DFT results

With BSE on r2SCAN, we obtain for dithionitronium hexafluoroarsenate (C2/m, no. 12) a linear dichroism in N K-edge XAS of 14.06 Mb and an E$_{CBM}$ − E$_{peak}$ for the first N K-edge XANES peak (BSE) of 5.2 eV.
With BSE on r2SCAN, we obtain for γ-trisilicon tetranitride (Fd$\bar{3}$m, no. 227) a linear dichroism in N K-edge XAS of 0.00 Mb and an E$_{CBM}$ − E$_{peak}$ for the first N K-edge XANES peak (BSE) of -1.8 eV.
Calculations on trifluoroamine oxide (R3m, no. 160) with BSE on r2SCAN yield a linear dichroism in N K-edge XAS of 26.40 Mb and an E$_{CBM}$ − E$_{peak}$ for the first N K-edge XANES peak (BSE) of 7.6 eV.
With BSE on r2SCAN, we obtain for (NO)(SO$_3$F) (P1, no. 1) a linear dichroism in N K-edge XAS of 25.35 Mb and an E$_{CBM}$ − E$_{peak}$ for the first N K-edge XANES peak (BSE) of 6.1 eV.
With BSE on r2SCAN, we obtain for nitrosyl hexafluorophosphate (P1, no. 1) a linear dichroism in N K-edge XAS of 25.88 Mb and an E$_{CBM}$ − E$_{peak}$ for the first N K-edge XANES peak (BSE) of 8.8 eV.
With BSE on r2SCAN, we obtain for NdBN$_3$H$_3$ (P6$_3$/m, no. 176) a linear dichroism in N K-edge XAS of 1.88 Mb and an E$_{CBM}$ − E$_{peak}$ for the first N K-edge XANES peak (BSE) of 0.2 eV.
Calculations on Zn$_2$NOF$_5$ (P31m, no. 157) with BSE on r2SCAN yield a linear dichroism in N K-edge XAS of 25.52 Mb and an E$_{CBM}$ − E$_{peak}$ for the first N K-edge XANES peak (BSE) of 7.2 eV.
With BSE on r2SCAN, we obtain for MgAlNOF$_6$ (Imma, no. 74) a linear dichroism in N K-edge XAS of 26.04 Mb and an E$_{CBM}$ − E$_{peak}$ for the first N K-edge XANES peak (BSE) of 8.8 eV.
With BSE on r2SCAN, we obtain for nitrosyl fluoroborate (Pnma, no. 62) a linear dichroism in N K-edge XAS of 20.87 Mb and an E$_{CBM}$ − E$_{peak}$ for the first N K-edge XANES peak (BSE) of 9.0 eV.